Simulation summary

Calculations on acetylacetone (enol) adsorbed on amorphous HfO2 with 6.7 OH per nm² (0.84 intact molecules per nm²) with r2SCAN+rVV10 (remark: one small patch, and a learned potential made the glass) yield a shortest interfacial O-Hf bond, adsorbate O to substrate Hf of 2.37 Å, a maximum change in O–H bond length upon adsorption of -0.042 Å and a maximum change in C–O bond length upon adsorption of 0.011 Å.